LaSi2 (lanthanum disilicide) (space group I41/amd), Si self-interstitial; RPBE + transition-state theory with r²SCAN vibrations (remark: the same calculation in r2SCAN missed its lab check on diffusion in compounds; a lower path may exist); base-10 logarithm of the point-defect diffusivity (cm²/s) at 300 °C for migration within the basal plane: -6.9
V_Si on the Si-terminated (001) surface of MnP-type PdSi, ideal cut, lowest-energy termination; RPBE + transition-state theory with r²SCAN vibrations (remark: the same calculation in r2SCAN missed its lab check on pure metals' adatoms; its lowest form is 2 × Si vacancy plus Si adatom; a lower path may exist; a lower form of the defect may exist; may depend on the cell's size; may not be converged with the cell's size; this ideal face wouldn't be stable in equilibrium); log10 of the defect diffusivity perpendicular to [010] in cm²/s at 300 °C: -11.2
WSi2 (tungsten disilicide) (space group I4/mmm), Si vacancy defect; PBEsol + transition-state theory with r²SCAN vibrations (remark: the same calculation in r2SCAN missed its lab check on diffusion in compounds); base-10 logarithm of the point-defect diffusivity (cm²/s) at 300 °C for migration within the basal plane: -7.7